Computed values

crystal, system, theory, remark, result
homogeneous gas reaction in which TaH₂Br₃ and SiH₄ swap ligands to yield TaH₃Br₂ and SiH₃Br, -, r²SCAN-D4//ωB97X-D3(BJ), not checked against measurements; the saddle lies below the separated products, activation enthalpy at 298 K relative to the separated reactants on the singlet surface 80.2 kJ/mol
the gas-phase protolysis Ti(NH2)I3 + NH3 → Ti(NH2)2I2 + HI, -, CCSD(T)//ωB97X-D3(BJ), "the same calculation in ωB97M-V missed its lab check on activation energies; the saddle lies below the separated products; its basis overbinds saddles with such heavy atoms, so the barrier is probably too low", activation enthalpy at 298 K relative to the separated reactants on the singlet surface 51.8 kJ/mol
gas-phase abstraction Cu(P(CH3)3)(acac) + H → Cu(P(CH2)(CH3)2)(acac) + H2, acac: acetylacetonate, PW6B95-D3(BJ)//ωB97X-D3(BJ), the same calculation in ωB97M-V missed its lab check on activation energies, enthalpy barrier at 298 K with respect to the free reactants on the doublet potential energy surface 23.4 kJ/mol
gas-phase reaction SiBr₂F₂ + HF → SiBrF₃ + HBr, -, r²SCAN-D4//ωB97X-D3(BJ), the same calculation in ωB97M-V missed its lab check on activation energies, activation enthalpy at 298 K relative to the separated reactants on the singlet surface 88.1 kJ/mol
the gas-phase protolysis Zn(C2H5)(NH2) + NH3 → Zn(NH2)2 + C2H6, -, ωB97M-V//ωB97X-D3(BJ), this method missed its lab check on activation energies, activation enthalpy at 298 K relative to the separated reactants on the singlet surface 107.0 kJ/mol
gas-phase silylation W((CH3)3CN)2(N(CH3)2)2 + SiH4 → W((CH3)3CN)2(N(CH3)2)(SiH3) + HN(CH3)2, -, ωB97M-V//ωB97X-D3(BJ), not checked against measurements, activation enthalpy at 298 K relative to the separated reactants on the singlet surface 136.3 kJ/mol
gas-phase protolysis Ru(CH3)Cp(CO)2 + CH3OH → Ru(CH3O)(CH3)(CO)2 + CpH, -, ωB97M-V//ωB97X-D3(BJ), this method missed its lab check on activation energies; the saddle lies below the separated products, activation enthalpy at 298 K relative to the separated reactants on the singlet surface 139.3 kJ/mol
gas-phase abstraction reaction of SiH₃N(CH₃)₂ with NH₂ to give SiH₃N(CH₂)(CH₃) and NH₃, -, ωB97M-V//ωB97X-D3(BJ), this method missed its lab check on activation energies, enthalpy barrier at 298 K with respect to the free reactants on the doublet potential energy surface 16.2 kJ/mol
homogeneous gas reaction in which ReCl₅ and SiH₂Cl₂ swap ligands to yield ReHCl₄ and SiHCl₃, -, PBE0-D3(BJ)//ωB97X-D3(BJ), not checked against measurements; strong spin-orbit coupling is left out, 298 K activation enthalpy for the triplet channel measured from the separated-reactant asymptote 47.9 kJ/mol
the gas-phase ligand exchange Cu(P(CH3)3)(acac) + Al(CH3)3 → Cu(P(CH3)3)(CH3) + Al(acac)(CH3)2, acac: acetylacetonate, r²SCAN-D4//ωB97X-D3(BJ), not checked against measurements; a far lower saddle may exist, activation enthalpy at 298 K relative to the separated reactants on the singlet surface -31.7 kJ/mol
gas-phase reaction WOF₄ + HBr → WOBrF₃ + HF, -, r²SCAN-D4//ωB97X-D3(BJ), the same calculation in ωB97M-V missed its lab check on activation energies, activation enthalpy at 298 K relative to the separated reactants on the singlet surface 35.4 kJ/mol
the gas-phase protolysis Rh(CH2CHCH2)(CO)2 + HBr → RhBr(CO)2 + CH3CHCH2, -, PW6B95-D3(BJ)//ωB97X-D3(BJ), the same calculation in ωB97M-V missed its lab check on activation energies, activation enthalpy at 298 K relative to the separated reactants on the singlet surface 45.3 kJ/mol
the gas-phase protolysis SiF2(CH3)2 + HF → SiF3CH3 + CH4, -, CCSD(T)//ωB97X-D3(BJ), the same calculation in ωB97M-V missed its lab check on activation energies, activation enthalpy at 298 K relative to the separated reactants on the singlet surface 145.6 kJ/mol
the gas-phase oxidative addition IrCp + H2O → IrHCp(OH), -, PBE0-D3(BJ)//ωB97X-D3(BJ), the same calculation in ωB97M-V missed its lab check on activation energies; strong spin-orbit coupling is left out, 298 K activation enthalpy for the triplet channel measured from the separated-reactant asymptote -42.6 kJ/mol
homogeneous gas reaction in which GeH₄ and SiCl₄ swap ligands to yield GeH₃Cl and SiHCl₃, -, PW6B95-D3(BJ)//ωB97X-D3(BJ), not checked against measurements, activation enthalpy at 298 K relative to the separated reactants on the singlet surface 189.2 kJ/mol
gas-phase reaction Ti(CH₃)Cl₃ + HI → TiCl₃I + CH₄, -, CCSD(T)//ωB97X-D3(BJ), "the same calculation in ωB97M-V missed its lab check on activation energies; its basis overbinds saddles with such heavy atoms, so the barrier is probably too low", activation enthalpy at 298 K relative to the separated reactants on the singlet surface 58.6 kJ/mol